First-principles data

compound  symmetry  system  method  remark  ideal strength (true stress, limited by phonon instability) [GPa]  nominal tensile strain at the onset of instability [%]
iridium  No. 225  [211] tensile deformation with full transverse and shear relaxation  r2SCAN  not checked against measurements; approximate; only a few wavevectors were tested  31.2  6.8